With r2SCAN+rVV10//rev-vdW-DF2, we obtain for the reaction 3 Al(CH3)3(g) + 1/2 [ScCl3]2(g) → Al3Sc(s) + 3 C2H6(g) + 3 CH3Cl(g) (remark: this method missed its lab check, putting depositions too far uphill) an electronic reaction energy of 2.32 eV, a reaction free energy with each gas at 1 bar (200 °C) of 2.17 eV, a reaction free energy with each gas at 1 bar (300 °C) of 2.08 eV and a reaction free energy with each gas at 1 bar (400 °C) of 2.02 eV.

Calculations on the etch step (*O)2SiF2 + COF2(g) → (*O)SiF3 + *OCOF (COF2 breaking the Si-O back bond) on amorphous SiO2 with an areal fluorine density of 4.1 atoms/nm² (at the Si that starts bonded to F at 1.56, F at 1.58, O at 1.60 and O at 1.61 Å, whose 1.61 Å bond breaks, 1.45 nm² cell) with r2SCAN+rVV10 (remark: not checked against measurements; one patch of a glass that a learned potential made; one site of one small amorphous model; the surface is metastable, as it has a lower form) yield an adsorption energy before reaction (negative if bound) of -0.37 eV, a reaction energy (from the separated reactants to the product) of -0.22 eV and a reaction energy (from the separated reactants to the product, at the best site found) of -0.46 eV.

With r2SCAN+rVV10, we obtain for one Mo atom on free-standing monolayer h-BN with a four-atom hole (one N and its three neighbours) whose 6 rim atoms are replaced by O (where it lands) (remark: this method missed its lab check) a distance from the sheet's mid-plane of 1.80 Å.

With PBEsol with a finer k-mesh on r2SCAN+rVV10 geometries, we obtain for a slab of hexagonal wurtzite Al0.67Sc0.33N(0001) in contact on both sides with the (0001) surface of short-circuited rhenium electrodes (8 cation planes thick, ordered alloy with zigzag chains of the rarer cation, hcp Re strained to fit the film, abrupt single-domain model) (remark: the same calculation in HSE06 missed its lab check) an electron barrier (interface that the polarization points away from) of 0.97 eV, an electron barrier (interface that the polarization points toward) of 1.07 eV, a hole barrier (interface that the polarization points away from) of 1.87 eV and a hole barrier (interface that the polarization points toward) of 1.77 eV.